Simulation summary

At the SevenNet-0 (machine-learned potential) level, Zr5C2N3 (C2/m) (+1.5% uniaxial strain along [100], other dimensions held) shows an energy relative to the unstrained structure of 3.512 meV/atom and a uniaxial stress (tension positive) of 5.808 GPa. At the PBE+D3(BJ) level, HfSnS2Se2 (P3m1) shows a volume of 23.7 Å^3/atom. At the DFT (PBE) level, HfNb2VC4 (R3m) (+0.5% biaxial strain in the (0001) plane) shows a lattice parameter along the a axis of 3.167 Å, a cell parameter along the c axis of 30.61 Å, a crystal density of 8.682 g/cm3, an average nearest-neighbor distance of 2.211 Å, a smallest first-neighbour distance of niobium of 2.229 Å and a distance from niobium to the furthest atom in its first coordination sphere of 2.248 Å. According to r²SCAN+D3(BJ), Mg2CaHgO4 (R3m) has a hole effective mass (harmonic mean over directions) of 1.427 m0. According to DFT (PBEsol), Cu2S (I41/amd) (+2.25% biaxial strain in the (001) plane, other dimensions held) (remark: doubtful) has an energy relative to the unstrained structure of 8.532 meV/atom. At the PBE+U level, MgPbTi2O6 (I4mm) shows a calculated Eg of 2.67 eV. According to PBEsol+U, GdO2 (Fm-3m) (at 4 GPa) has a D(E) averaged from about 0.2 eV below to about 0.2 eV above EF of 0.758 states/eV per atom, an average vF of 2.782 10⁵ m/s, a DOS spin polarization near EF of 99.83 % and a maximum spin magnetic moment on a single atom of 6.809 μB. According to DFT (PBEsol), ordered CoGe0.5Si0.5 (P21) (+2% uniaxial strain along [100]) has an energy relative to the unstrained structure of 3.249 meV/atom and a uniaxial stress (tension positive) of 4.571 GPa. At the GW (G0W0@PBE) level, Sr2PdO3 (Immm) shows a calculated Eg of 1.67 eV. At the DFT (PBE) level, rock-salt SrTe (-1.2% uniaxial strain along [001]) shows a volume of 37.7 Å^3/atom. According to DFT (PBE), Na2AuP (Cmcm) (remark: without LO-TO splitting) has a top zone-centre optical mode of 331 1/cm. At the rev-vdW-DF2 level, ordered W0.25Mo0.75O3 (Pm) (+1.5% shear strain between [010] and [100]) shows a hole effective mass (harmonic mean over directions) of 1.802 m0, an energy relative to the unstrained structure of 0.624 meV/atom and a shearing stress of 1.034 GPa. According to PET-MAD-S 1.6 (machine-learned potential), GaAl5N6 (Cm) has an E_f of -1.49 eV per atom. At the PET-MAD-S 1.6 (machine-learned potential) level, Na3AsS3 (R3c) (remark: without LO-TO splitting) shows a top zone-centre optical mode of 356 1/cm. According to DFT (PBE), ordered Hf0.5Zr0.5C (R-3m) (-2.4% uniaxial strain along [1-100]) has a volume of 12.6 Å^3/atom. According to LDA (VWN), ordered Sc0.5Ga0.5N (P3m1) has a calculated Eg of 2.17 eV.